Simulation summary

ZrPdGa (space group P6₃/mmc) by DFT (r2SCAN) => formation energy -0.8 eV per atom
Sc8Co2Sn (space group C2/m) by DFT (r2SCAN) => formation energy -0.2 eV per atom
BaAuO2 (space group C2/m) by DFT (r2SCAN) => formation energy -1.6 eV per atom
Tl₂SrUSe₄ (space group P2/m) by r²SCAN+rVV10 => formation energy -1.4 eV per atom
CaFe₂AmO₆ (space group P2₁) by r²SCAN+U => formation energy -2.4 eV per atom
Fr₂NpBr₆ (space group Fm3̄m) by r²SCAN+U => formation energy -1.9 eV per atom
Sc3PtIn3Sn2 (space group P-62m) by DFT (r2SCAN) => formation energy -0.6 eV per atom
Ba₅Se₄Br (space group Immm) by r²SCAN+rVV10 => formation energy -2.3 eV per atom
La₂Au₁₇ (space group R3̄m) by DFT (r2SCAN) => formation energy -0.3 eV per atom
CuInGa (space group Pmmm) by DFT (r2SCAN) => formation energy 0.0 eV per atom
C₄H₂Cl₂N₂S (space group P2₁/c) by r²SCAN+rVV10 => formation energy 0.1 eV per atom
MgIn₄Bi (space group Cmcm) by DFT (r2SCAN) => formation energy 0.0 eV per atom
PtCu₇Zn₄ (space group P1̄) by DFT (r2SCAN) => formation energy -0.1 eV per atom
Ra₂RuF₈ (space group C2/m) by DFT (r2SCAN) => formation energy -3.2 eV per atom
SrAg₃Ga₃ (space group P2₁/m) by DFT (r2SCAN) => formation energy -0.2 eV per atom
Rb₂PbRhCl₈ (space group P1̄) by r²SCAN+rVV10 => formation energy -1.4 eV per atom
Ba₃InAs₃ (space group Cmce) by r²SCAN+rVV10 => formation energy -1.2 eV per atom
Ba2Mn5Ge4 (space group C2/m) by DFT (r2SCAN) => formation energy -0.4 eV per atom
Sc5Ru4Rh (space group P4/mmm) by DFT (r2SCAN) => formation energy -0.7 eV per atom
Cu₂MnAlTe₄ (space group I4̄2m) by r²SCAN+rVV10 => formation energy -0.3 eV per atom
NbPdSe₅ (space group Cmcm) by r²SCAN+rVV10 => formation energy -0.6 eV per atom
K2NaScF6 (space group I4/m) by DFT (r2SCAN) => formation energy -3.6 eV per atom
EuAl₂ (space group Fd3̄m) by DFT (r2SCAN) => formation energy -0.4 eV per atom
Cs₂Ce(PO₄)₂ (space group P3̄m1) by DFT (r2SCAN) => formation energy -2.8 eV per atom
K₃Sc₃TcO₈ (space group R3̄m) by DFT (r2SCAN) => formation energy -2.8 eV per atom
CaFeNiSi₂ (space group I4̄m2) by DFT (r2SCAN) => formation energy -0.5 eV per atom
Ca₂LaAgS₄ (space group P2/m) by DFT (r2SCAN) => formation energy -2.0 eV per atom
LaNiPuO₆ (space group P3̄1c) by r²SCAN+U => formation energy -2.5 eV per atom
BiSc₄N₂S (space group P6̄m2) by DFT (r2SCAN) => formation energy -1.7 eV per atom
Li₄GdTcO₆ (space group C2) by DFT (r2SCAN) => formation energy -2.3 eV per atom
Na₃Fe(BO₃)(PO₄) (space group P2₁/m) by r²SCAN+U => formation energy -2.3 eV per atom
Mn₂RhAu (space group Pmmm) by DFT (r2SCAN) => formation energy -0.4 eV per atom